Simulation summary

Q: What does DFT-HSE06 give for a film, in (101) orientation, of Ag2 In1 (approx. thickness: 8 Å, orientation: {610} (parent cubic basis), substitution: Sn for outermost In)?
A: The calculated band gap is 0.00 eV.

Q: What does HSE03+SOC give for the Al2 Ba1 Pt2 (100) surface (No. 129) (film thickness 11.1 Å)?
A: The calculated band gap is 0.00 eV.